| Formula | Symmetry | System | Theory | Formation energy [eV per atom] | expt. |
|---|---|---|---|---|---|
| GaZr₃N₂ | P6₃/mmc | - | r2SCAN meta-GGA | -1.48 | - |
| Sc₃PbC | Pm-3m | - | r2SCAN meta-GGA | -0.81 | - |
| V₃MoO₆ | R-3 | - | r2SCAN+U | -2.29 | - |
| Mg₂SeS | P3m1 | - | r2SCAN+rVV10 | -1.54 | - |
| Ba₈Sr₇Bi₈In₈TiO₄₈ | P1 | - | B3LYP | -2.00 | - |
| NbPd₉Cd₂ | P4/mmm | - | r2SCAN meta-GGA | -0.37 | - |
| Hf₁₁N₁₂ | P-1 | - | r2SCAN+rVV10 | -1.99 | - |
| Sr₂MnAs₂ | Cmc2₁ | - | r2SCAN+rVV10 | -1.16 | - |
| Mg₁₈Hg₁₇MnS₃₆ | C2 | - | r2SCANh | -0.98 | - |
| Tb₄Se₃ | R-3m | - | r2SCAN+rVV10 | -1.76 | - |
| TbTeI | Pmmn | - | rev-vdW-DF2 | -1.41 | - |
| ZnSc₁₁W₁₂O₄₈ | P1 | - | r2SCAN+U | -2.84 | - |
| La₂AuP₂O | C2/m | - | r2SCAN meta-GGA | -1.96 | - |
| GdBiCr₂O₈ | I-4m2 | - | r2SCAN+rVV10 | -2.27 | - |
| ZnAlSbS | R3m | - | r2SCAN+rVV10 | -0.53 | - |
| Hf₂Zr₈MnSb₅ | I422 | - | r2SCAN meta-GGA | -0.68 | - |
| GdPtIn₂ | Cmcm | - | r2SCAN meta-GGA | -0.86 | - |
| La₂O₂(SO₄) | C2/c | - | r2SCAN+rVV10 | -3.02 | - |
| Hf₅Ge₄ | Pnma | - | revTPSS | -0.85 | - |
| GaAsTe2 | R-3m | - | r2SCAN+rVV10 | -0.05 | - |
| SrAg2GeSe4 | I222 | - | r2SCAN+rVV10 | -0.79 | - |
| CrN₂ | P6₃/mmc | - | r2SCANh | -0.17 | - |
| NaMn₇O₁₂ | Im-3 | - | r2SCAN meta-GGA | -2.07 | - |
| ThPdSi | I4₁md | - | r2SCAN meta-GGA | -0.98 | - |
| Na₃In₂Sb₃ | P2₁/m | non-spin-polarized | r2SCAN+rVV10 | -0.39 | - |
| Pb₈Ge₇SiF₄₈ | P-1 | - | PBE0 | -2.63 | - |
| LiIr₂Zn₄ | I4/mmm | - | r2SCAN meta-GGA | -0.32 | - |
| Os2Si | Pnma | - | r2SCAN meta-GGA | -0.10 | - |
| Bi₂GeTe₄ | R-3m | - | vdW-DF-cx | -0.18 | formation enthalpy = -114 kJ/mol |
| KWN2 | I-42d | - | r2SCAN+rVV10 | -0.55 | - |
| CH₅PO₃N₂ | P-1 | - | HSE06+D3 | -0.94 | - |
| La4Te2Cl3 | P-3m1 | - | r2SCAN+rVV10 | -2.03 | - |